Compound	Space group	Case	Method	Remark	ΔE$_{B}$(Al 2p) relative to the perfect crystal [eV]
alpha-Al2O3	R-3c	interstitial Mo, charge 0, atom: Al with 6 O at 1.83 to 2.17 Å and 1 Mo at 2.22 Å, 2.2 Å from the defect	PBEsol ΔSCF on r²SCAN geometries	such values missed their lab check, which had only other elements	-0.95